Computed values

r2SCAN+U run on LiMnPO₄ (lithium manganese phosphate) (Cmcm, no. 63) finished: shear modulus = 53 GPa, Young's modulus = 138 GPa
anisotropic Eliashberg theory in r2SCAN run on C49 hafnium digermanide finished: superconducting temperature by anisotropic Eliashberg theory in r2SCAN = 0.0 K [experiment: superconducting temperature 2.2 K]
HSE run on Zn₂W₃O₈ (P6₃mc, no. 186) finished: calculated least direct gap = 3.07 eV, calculated band gap with spin-orbit coupling = 2.93 eV
r²SCAN run on TiAl₁₂ (I4/m, no. 87) finished: net moment = 0.00 μB per atom